First-principles data

Within GGA-PBEsol, CaCu2Pt3 [Cmmm] is found to have a density of states within about 0.4 eV of the Fermi level of 0.612 states/eV per atom and an energy of mixing from CaCu5 and CaPt5 in the P6/mmm structure of -82.31 meV/atom.